{"formula": "hydroxyl-covered wurtzite-type ZnO(0001) bearing 5.6 bridge-bonded OH groups per square nanometer", "case": "surface Zn atom (bonded to 3 O, and to O of the adsorbate; 1.4 Å below the adsorbate-free surface's top heavy atom) beside the adsorbed product of the step O-InMe2* + H2O → O-InMe(OH)* + CH4 (earlier: InMe3 binds at O-H and loses Me as CH4), adsorbed at a surface density of 0.92 × 10¹⁴ per cm²", "xc": "PBEsol ΔSCF on r²SCAN+rVV10 geometries", "remark": "its lab check passed, but had no case like this; the slab has an unscreened polarization field; the slab's own field lowers the top's lines by roughly 0.2 eV against the substrate's; the product may have lower forms", "Zn 2p3/2 relative binding energy (substrate line set to zero) [eV]": -0.11}
{"formula": "hydroxylated monoclinic HfO₂(001) surface (7.6 bridging OH/nm²)", "case": "O atom (in C2H3O2; bonded to C; accepting 2 H bonds from O) of reacted acetic acid (split into C2H3O2 (on Hf) and H (on O)), adsorbed at a surface density of 0.95 × 10¹⁴ per cm²", "xc": "r²SCAN on r²SCAN+rVV10 geometries", "remark": "other products may be lower", "Bader charge on O in the ground state [e]": -1.24, "Bader charge on core-ionised O, counting the hole's positive charge [e]": -0.71, "number of electrons gained by the adsorbate on core-hole formation from Bader analysis, which overestimates the charge transfer": 0.18}
{"formula": "the reaction MoO2Cl2* → MoOCl2* + O* on Si-terminated tetragonal MoSi2(112) precovered with 8.1 Cl per nm²", "case": "1.24 nm² cell", "xc": "harmonic transition-state theory on optB88-vdW//rev-vdW-DF2", "remark": "the same calculation in rev-vdW-DF2 missed its lab check on clean surfaces' barriers; the layer has a lower arrangement that the search missed; the surface itself rearranges; the layer rearranges into a higher form than its reference, and a lower one may exist; may include a further rebuilding of the surface; may be too fast, as any rise to the separated fragments isn't counted", "log10 of the reactive sticking coefficient at 300 °C, neglecting site blocking by the layer": -0.6}
{"formula": "a-InGaZnO₄ (low density, 5.24 g/cc)", "case": "Zn atom (bonded to 3 O; to 4 O without the defect; 2.60 Å from the defect) at an O vacancy holding one H (charge +1; as H on metal; the missing O was bonded to 2 Ga and 2 Zn; nearest metals Ga at 1.8 Å, Ga at 1.9 Å, Zn at 2.6 Å, Zn at 3.3 Å and Zn at 3.6 Å)", "xc": "r²SCAN", "remark": "not checked against measurements; a learned potential made the glass; without the cell's charged background, about 0.2 eV higher per unit of positive charge; with the core hole its sign may differ", "Zn 1s XPS binding energy shift (initial-state approximation) referenced to the mean of all Zn sites in the defect-free film [eV]": 1.01, "Zn 1s binding energy shift in the initial-state approximation, relative to the same atom without the defect [eV]": 0.33}
{"formula": "InGaZnO4 (R3m) with H on 6.25% of the O sites (3.1×10²¹ cm⁻³)", "case": "crystal with Ga and Zn in separate layers, periodic array of neutral dopants, site beside 1 Ga and 3 Zn, at the undoped r2SCAN lattice, no spin-orbit coupling", "xc": "HSE06 on r²SCAN geometries", "remark": "not checked against measurements", "shift of the lowest VBM sublevel (doped − undoped) [eV]": -0.942, "spectral weight carried by the lowest component of the split valence band maximum [%]": 9, "valence band edge shift due to doping (second split component from the bottom) [eV]": -0.251, "weight of the second-lowest split VBM level in the spectral function [%]": 52}
{"formula": "the aqueous cleavage of the Si-O bond of Si(OH)3-OB(OH)3⁻ (a cluster model of borosilicate glass) by OH⁻", "case": "3 further explicit waters, etchant at 1 mol/L, associative path", "xc": "ωB97M-V/C-PCM//B3LYP-D4", "remark": "this method missed its lab check; the change with temperature is unreliable; continuum solvation is poor at so high a charge", "per-bond log10 TST rate (rate in s⁻¹) for 1 M etchant at T = 80 °C": 2.8}
{"formula": "HfAl", "sg": "Cmcm", "case": "randomly placed Hf atoms on Al sites, 6.2 per 100 lattice sites, or 12% of the Al sites", "xc": "PBEsol", "D_calc [g/cm3]": 9.83, "volume dilatation referred to a perfect lattice of as many sites (uncertain by no less than 0.5 percentage points) [%]": 2.6}
{"formula": "iridium–thallium neutral-atom pair in isolation", "case": "lowest-energy spin-unrestricted solution found", "xc": "scalar-relativistic CCSD(T)", "remark": "unlike r2SCAN's", "number of spin-up minus spin-down electrons with the atoms 0.45 Å apart": 2}
{"formula": "boron–scandium neutral-atom pair in isolation", "case": "lowest-energy spin-unrestricted solution found", "xc": "scalar-relativistic r²SCAN", "S² expectation value at an internuclear distance of 1.4 Å": 0.00, "S² expectation value at an internuclear distance of 1.5 Å": 0.00, "S² expectation value at an internuclear distance of 1.6 Å": 0.00, "S² expectation value at an internuclear distance of 1.8 Å": 6.00}
{"formula": "a 4-atom Ru cluster on monolayer MoS2", "case": "unreacted with the surface", "xc": "PBEsol", "remark": "the same calculation in r2SCAN+rVV10 missed its lab check", "energy of the heaped or upright form less the flat-lying form [eV]": -1.14}
{"formula": "gas-phase reaction cyclo[C(CHCH3)CHCHCHCH] → cyclo[C(CHCH2)CHCHCHCH] + H", "xc": "a collision-limit estimate on r²SCAN-D4//PBE0-D3(BJ) with Lindemann falloff", "remark": "not checked against measurements", "log10(k_max / s⁻¹) at 300 °C in 100 Pa N₂, with k_max an upper bound on the rate constant": -11.9}
{"formula": "TaC", "sg": "Fm-3m", "case": "randomly placed Ta vacancies, 12.0 per 100 lattice sites, or 24% of the Ta sites, atoms at rest, averaged over directions", "xc": "r²SCAN + Kubo-Greenwood on PBEsol geometries", "remark": "not checked against measurements; some light atoms bonded to each other", "ρ0 [μΩ-cm]": 191, "residual resistivity per unit defect concentration [μΩ cm per % of sites]": 16}
{"formula": "α-cristobalite SiO₂(101) terminated by 4.9 non-geminal single silanol groups per nm²", "case": "reaction O-WF5* + AlHMe2 → O-WHF4* + AlMe2F (ligand swap with a co-reactant; following O-H* + WF6 → O-WF5* + HF; the grafted W is bonded to one O of the surface), in-plane supercell area 1.63 nm²", "xc": "RPBE//r²SCAN+rVV10", "remark": "not checked against measurements", "adsorption energy before reaction (negative if bound) [eV]": -0.51, "energy of reaction between isolated reactants and isolated products [eV]": -0.30, "reaction energy for the lowest-energy site found, between separated reactants and separated products [eV]": 0.14, "E_rxn with the gaseous product still adsorbed, relative to the separated reactants [eV]": -0.72, "desorption energy of the gas-phase product [eV]": 0.42}
{"formula": "the aqueous cleavage of the Si-Si bond of SiH(GeH3)(SiH3)-SiH3 (a cluster model of SiGe) by OH⁻", "case": "3 further explicit waters, etchant at 1 mol/L, associative path", "xc": "ωB97M-V/C-PCM//B3LYP-D4", "remark": "this method missed its lab check; in ωB97M-V/SMD it lies below a neighboring minimum, so is no barrier from that side", "Gibbs free energy change at 25 °C from the isolated reactants to the third transition state (transfer of hydrogen) [kJ/mol]": 37.4}
{"formula": "zinc-blende Ge₀.₅Si₀.₅", "sg": "F4̄3m, #216", "case": "Ce incorporated on the Si sublattice", "xc": "r²SCAN", "cerium Bader net charge at a total defect charge of +1 [e]": 1.40, "cerium Bader net charge at a total defect charge of -1 [e]": 1.45}
{"formula": "one Sn atom on free-standing pristine monolayer 1T-SnS2", "xc": "rev-vdW-DF2 on r²SCAN+rVV10 geometries", "remark": "the same calculation in r2SCAN+rVV10 missed its lab check; may not be converged; the highest hop lies on one face, not in the crossing", "saddle-point energy for permeation relative to the free atom [eV]": -0.97}